Computed values

1. CsCeCdS<sub>3</sub> (cesium cerium cadmium sulfide) in Cmcm, no. 63: r2SCAN+rVV10 electron mass (along a) 10 m_e, electron mass (along c) 27 m_e